DFT results

formula	symmetry	theory	result
copper(I) phosphate	P4̄3n	r2SCAN+U	calculated density 5.46 g/cm³; energy relative to competing phases 86 meV atom⁻¹
Fe₈SnSe₁₈ (iron tin selenide)	P1̄	r2SCAN+rVV10	calculated density 7.04 g/cm³; energy relative to competing phases 45 meV atom⁻¹; cohesion energy 3.70 eV atom⁻¹